DFT results

Within MACE-MPA-0 (machine-learned potential), trigonal BaIr2O6 (P-31m) is found to have a G_VRH of 25.97 GPa, an E_VRH of 70.74 GPa, a second-order elastic constant C11 of 160.7 GPa, a second-order elastic constant C12 of 101.6 GPa, a second-order elastic constant C13 of 50.63 GPa and a second-order elastic constant C33 of 96.07 GPa.
Within DFT (PBEsol), monoclinic GeSbF5 (C2/c) is found to have a G_VRH of 11.21 GPa, an E_VRH of 29.29 GPa, a Voigt-Reuss-Hill Poisson ratio ν_VRH of 0.307, a polycrystalline longitudinal sound velocity of 3.295 km s⁻¹ and a transverse elastic wave velocity in the polycrystal of 1.740 km s⁻¹.
Within DFT (PBEsol), rhombohedral KNa2Au3SbP (R3m) is found to have a G_VRH of 14.02 GPa, an E_VRH of 36.63 GPa, a highest Γ-point phonon frequency of the simulation cell of 329.3 cm-1, an energy relative to the composition-weighted average of KNa2Au3P2 and KNa2Au3Sb2 in their R-3m forms of 8.470 meV atom⁻¹, a Voigt-Reuss-Hill Poisson ratio ν_VRH of 0.306 and a polycrystalline longitudinal sound velocity of 2.663 km s⁻¹.
Within DFT (PBEsol), trigonal Na2ZrF6 (P-31m) is found to have a G_VRH of 22.65 GPa, an E_VRH of 57.72 GPa, a second-order elastic constant C11 of 64.31 GPa, a second-order elastic constant C12 of 25.02 GPa, a second-order elastic constant C13 of 34.71 GPa and a second-order elastic constant C33 of 67.68 GPa.
Within PET-OMat-S (machine-learned potential), tetragonal Mg2SiGeBi4 (I-4) is found to have a G_VRH of 9.62 GPa, an E_VRH of 26.24 GPa, a second-order elastic constant C11 of 38.67 GPa, a second-order elastic constant C12 of 28.16 GPa, a second-order elastic constant C13 of 29.24 GPa and a second-order elastic constant C33 of 39.64 GPa.
rhombohedral In2Au3P5 (R3m) was studied in MACE-MPA-0 (machine-learned potential), where its G_VRH equals 12.75 GPa, its E_VRH equals 35.76 GPa, its second-order elastic constant C11 equals 98.07 GPa, its second-order elastic constant C12 equals 59.28 GPa, its second-order elastic constant C13 equals 41.94 GPa and its second-order elastic constant C33 equals 78.30 GPa.
Within PET-OMat-S (machine-learned potential), orthorhombic CdHg3Se2Te2 (Cmm2) is found to have a G_VRH of 13.58 GPa, an E_VRH of 36.23 GPa, a Voigt-Reuss-Hill Poisson ratio ν_VRH of 0.334, a polycrystalline longitudinal sound velocity of 2.799 km s⁻¹, a transverse elastic wave velocity in the polycrystal of 1.397 km s⁻¹ and a θ_D^el of 144.6 K.
Within MACE-MPA-0 (machine-learned potential), tetragonal Ba2CaAl (P4mm) is found to have a G_VRH of 9.60 GPa, an E_VRH of 23.80 GPa, a second-order elastic constant C11 of 29.45 GPa, a second-order elastic constant C12 of 6.18 GPa, a second-order elastic constant C13 of 11.26 GPa and a second-order elastic constant C33 of 21.36 GPa.
Within PET-OMAD-S (machine-learned potential), rhombohedral Sn4Ge3PbSi2 (R3m) is found to have a G_VRH of 22.30 GPa, an E_VRH of 58.23 GPa, a second-order elastic constant C11 of 81.19 GPa, a second-order elastic constant C12 of 34.86 GPa, a second-order elastic constant C13 of 30.80 GPa and a second-order elastic constant C33 of 94.65 GPa.
Within DFT (PBEsol), LaNbS4 (P2/c) is found to have a G_VRH of 25.60 GPa, an E_VRH of 68.64 GPa, a Voigt-Reuss-Hill Poisson ratio ν_VRH of 0.341, a polycrystalline longitudinal sound velocity of 4.916 km s⁻¹ and a transverse elastic wave velocity in the polycrystal of 2.416 km s⁻¹.
Within DFT (PBEsol), rhombohedral NaCoF6 (R-3) is found to have a G_VRH of 6.48 GPa, an E_VRH of 16.04 GPa, a second-order elastic constant C11 of 16.94 GPa, a second-order elastic constant C12 of 2.40 GPa, a second-order elastic constant C13 of 8.62 GPa and a second-order elastic constant C33 of 24.25 GPa.
Within MACE-MPA-0 (machine-learned potential), tetragonal YAg5As (P4/mmm) is found to have a G_VRH of 10.26 GPa, an E_VRH of 29.18 GPa, a second-order elastic constant C11 of 74.27 GPa, a second-order elastic constant C12 of 61.42 GPa, a second-order elastic constant C13 of 56.22 GPa and a second-order elastic constant C33 of 70.60 GPa.
orthorhombic W2TaMo3 (Cmm2) was studied in EAM (force field), where its G_VRH equals 121.6 GPa, its E_VRH equals 317.1 GPa, its Voigt-Reuss-Hill Poisson ratio ν_VRH equals 0.304, its polycrystalline longitudinal sound velocity equals 5.472 km s⁻¹, its transverse elastic wave velocity in the polycrystal equals 2.906 km s⁻¹ and its θ_D^el equals 383.1 K.
FeNbO4 (Cmmm) was studied in hybrid DFT (HSE06) (remark: not the ground state), where its G_VRH equals 103.7 GPa, its E_VRH equals 267.3 GPa, its largest single-site spin moment (m_max) equals 4.197 μ_B, its Voigt-Reuss-Hill Poisson ratio ν_VRH equals 0.289, its polycrystalline longitudinal sound velocity equals 8.105 km s⁻¹ and its transverse elastic wave velocity in the polycrystal equals 4.414 km s⁻¹.
Within hybrid DFT (HSE06), KAgAl2S4 (I-42m) is found to have a G_VRH of 7.93 GPa, an E_VRH of 22.65 GPa, a second-order elastic constant C11 of 62.06 GPa, a second-order elastic constant C12 of 50.68 GPa, a second-order elastic constant C13 of 38.63 GPa and a second-order elastic constant C33 of 89.60 GPa.
Within MACE-MPA-0 (machine-learned potential), ZrNi2In (P63/mmc) is found to have a G_VRH of 58.50 GPa, an E_VRH of 153.4 GPa, a second-order elastic constant C11 of 215.3 GPa, a second-order elastic constant C12 of 100.1 GPa, a second-order elastic constant C13 of 88.47 GPa and a second-order elastic constant C33 of 236.6 GPa.
orthorhombic Mo2IrRh (Pmm2) was studied in PET-OMat-S (machine-learned potential), where its G_VRH equals 120.8 GPa, its E_VRH equals 315.5 GPa, its Voigt-Reuss-Hill Poisson ratio ν_VRH equals 0.306, its polycrystalline longitudinal sound velocity equals 5.635 km s⁻¹, its transverse elastic wave velocity in the polycrystal equals 2.978 km s⁻¹ and its θ_D^el equals 403.2 K.
Within SevenNet-l3i5 (machine-learned potential), Sr4TeSe3 (R-3m) is found to have a G_VRH of 18.93 GPa, an E_VRH of 48.63 GPa, a second-order elastic constant C11 of 60.82 GPa, a second-order elastic constant C12 of 23.04 GPa, a second-order elastic constant C13 of 28.43 GPa and a second-order elastic constant C33 of 56.53 GPa.
Within DFT (PBEsol), cubic AlB3N4 (P-43m) is found to have a G_VRH of 242.2 GPa, an E_VRH of 579.3 GPa, a second-order elastic constant C11 of 559.8 GPa, a second-order elastic constant C12 of 196.0 GPa and a second-order elastic constant C44 of 293.5 GPa.
Within GFN1-xTB (tight binding), rhombohedral In5N4P (R3m) is found to have a G_VRH of 25.44 GPa, an E_VRH of 68.08 GPa, a second-order elastic constant C11 of 104.9 GPa, a second-order elastic constant C12 of 52.20 GPa, a second-order elastic constant C13 of 49.95 GPa and a second-order elastic constant C33 of 118.3 GPa.
Within PET-OMat-S (machine-learned potential), monoclinic Mg4STe3 (Cm) is found to have a G_VRH of 13.93 GPa, an E_VRH of 37.21 GPa, a Voigt-Reuss-Hill Poisson ratio ν_VRH of 0.335, a polycrystalline longitudinal sound velocity of 4.066 km s⁻¹, a transverse elastic wave velocity in the polycrystal of 2.024 km s⁻¹ and a θ_D^el of 214.7 K.
Within PET-OMat-S (machine-learned potential), Sc3Ru2Zn (P4/mmm) is found to have a G_VRH of 45.90 GPa, an E_VRH of 119.7 GPa, a second-order elastic constant C11 of 187.8 GPa, a second-order elastic constant C12 of 73.46 GPa, a second-order elastic constant C13 of 63.99 GPa and a second-order elastic constant C33 of 147.1 GPa.
La2AlSn (Amm2) was studied in MACE-MPA-0 (machine-learned potential), where its G_VRH equals 26.46 GPa, its E_VRH equals 67.15 GPa, its Voigt-Reuss-Hill Poisson ratio ν_VRH equals 0.269, its polycrystalline longitudinal sound velocity equals 3.822 km s⁻¹, its transverse elastic wave velocity in the polycrystal equals 2.149 km s⁻¹ and its θ_D^el equals 227.4 K.
rhombohedral LuNiF6 (R-3) was studied in PET-OMat-S (machine-learned potential), where its G_VRH equals 28.95 GPa, its E_VRH equals 55.51 GPa, its second-order elastic constant C11 equals 50.11 GPa, its second-order elastic constant C12 equals -19.79 GPa, its second-order elastic constant C13 equals 11.95 GPa and its second-order elastic constant C33 equals 64.61 GPa.